Calculations on the reaction NiCp(NO)* → Ni(NO)* + (Cp)* on Ni/Si-terminated NiSi(111) precovered with 1.9 (Cp) per nm² (A = 1.54 nm²) with RPBE//rev-vdW-DF2 (remark: the surface itself rearranges; only an estimate, as no saddle converged; the clean surface's cell may differ in width) yield an energy of the transition state less that on the clean surface, both relative to the gas of 0.26 eV.